First-principles data

| compound | space group | functional | remark | result |
|---|---|---|---|---|
| Ta2W2CN3 | Pmm2, orthorhombic | r2SCAN meta-GGA | - | density ρ 15.47 g/cm3; mean nearest-neighbour distance 2.200 Å; cell parameter a 2.901 Å; b lattice parameter 5.806 Å; unit-cell parameter c 4.994 Å; average distance from the W site to its 6 nearest neighbors 2.204 Å |
| Sr4ZnAu | P4/mmm, tetragonal | r2SCAN meta-GGA | - | electronic DOS in a window of about ±0.2 eV centered on the Fermi energy 1.367 states/eV per atom; free-carrier plasma energy averaged over all directions 2.970 eV; ωp (basal plane) 2.870 eV; Drude plasma energy ħω_p along the c axis 3.161 eV; direction-averaged resistivity scaling figure of merit (ρ0λ) 17.34 10⁻¹⁶ Ω m²; product of resistivity and electron mean free path in the ab plane 18.36 10⁻¹⁶ Ω m² |
| ordered SrZn2Al0.5Ga0.5Ge | Amm2, orthorhombic | GGA-PBEsol | without LO-TO splitting | maximum zone-center phonon frequency (no LO-TO splitting) 323 cm-1 |
| P2O2S | P-3m1, trigonal | MVS | - | theoretical VBM–CBM gap 0.0 eV |